Crystal  Case  Theory  Remark  Zero-point-corrected log10 of the reverse reaction rate in s⁻¹ at 125 °C  Zero-point-corrected log10 of the reverse reaction rate in s⁻¹ at 400 °C
Si dangling-bond defect with O_3 back-bonding near the interface of nitrided SiO₂ on Si₀.₇₅Ge₀.₂₅(110) under strain to Si  6.1 Å into the amorphous SiO2 from interface 1, total charge 0, reaction: Si• + HF → Si-F + H  HISS + transition-state theory with a kT/h prefactor  one path at one site in one model; the released atom ends up bonded, not free; not checked against measurements  -21.4  -7.2
trivalent carbon defect bonded to three silicon atoms near the interface of SiO₂ on the polar faces of 4H-SiC  0.8 Å into the 4H-SiC from interface 2, the C face, (000-1), of 4H-SiC against SiO2, total charge 0, reaction: C-H + HCl → C-Cl + H2  HISS + transition-state theory with a kT/h prefactor  one path at one site in one model; the products have a lower arrangement; not checked against measurements  -7.4  1.1
three-coordinated Si defect (2 × Si, 1 × O neighbors) near the interface of Si(001) with Al₂O₃  0.6 Å into the Si from interface 2, the lower (001) face of Si against Al2O3, total charge 0, reaction: Si• + HF → Si-F + H  HSE06 + transition-state theory with a kT/h prefactor  one path at one site in one model; the released atom ends up bonded, not free; an end point may not be fully relaxed; more than one step, with one saddle converged; not checked against measurements  -8.7  0.4
threefold-coordinated Si atom bonded to two Si and one O, close to the interface of HfO₂/SiO₂ on Si(001)  0.6 Å into the Si from interface 1, the upper (001) face of Si against SiO2, total charge +1, reaction: Si-H → bare Si + H in a nearby bond  HISS + transition-state theory with a kT/h prefactor  one path at one site in one model; the products have a lower arrangement; the same calculation in HSE06 missed its lab check  5.2  8.6
near-interfacial oxygen vacancy in the HfO₂/GaN(0001) system  0.8 Å into the amorphous HfO2 from interface 1, the Ga face, (0001), of GaN against HfO2, total charge +1, reaction: H in the O vacancy → the vacancy + H on a nearby anion  r²SCAN + transition-state theory with a kT/h prefactor  one path at one site in one model; the products have a lower arrangement; not checked against measurements  7.4  9.9
interfacial Ge dangling bond (Si₂Ge back-bonds) at SiO₂ on unstrained Si₀.₂₅Ge₀.₇₅(001)  0.9 Å into the Si0.25Ge0.75 from interface 1, total charge 0, reaction: Ge• + H2O → Ge-OH + H  r²SCAN + transition-state theory with a kT/h prefactor  one path at one site in one model; the released atom ends up bonded, not free; the products have a lower arrangement; not checked against measurements  8.0  10.2